DFT results

## Ca₆Cu₆BiP₅ (P6̄2m, no. 189)
r²SCANh results
magnetic moment: 0.00 Bohr magnetons per atom

## Zr3Ru4Bi (P4/mmm)
r²SCAN+rVV10 results
remark: the magnetic order is undecided
magnetic moment: 0.11 Bohr magnetons per atom